TiN(001)/amorphous Al2O3/TiN(001) with an excess of 5.2 O atoms nm⁻², Al atom (bonded to 4 O at 1.73 to 1.98 Å; 2.1 Å from the defect's centre; 3.6 Å into the amorphous Al2O3 from the electrode's outer plane) at an O vacancy (2.1 Å into the amorphous Al2O3 from the electrode's outer plane) in a stack | PBEsol ΔSCF on r2SCAN geometries (remark: atoms' shifts narrowly missed their lab check; one small model of the interface; the stack has a lower, rebuilt form; the oxide's binding energies are probably too high) | Al 2p BE (vs. EF, calibrated to one measured line): 75.23 eV